Computed values

With ωB97M-V//ωB97X-D3(BJ), we obtain for the gas-phase abstraction reaction of H atoms with RuF5 to give RuF4 and HF an Eckart transmission coefficient for the highest-energy transition state at 100 °C of 1, an Eckart transmission coefficient for the highest-energy transition state at 200 °C of 1, an Eckart transmission coefficient for the highest-energy transition state at 300 °C of 1 and an Eckart transmission coefficient for the highest-energy transition state at 400 °C of 1.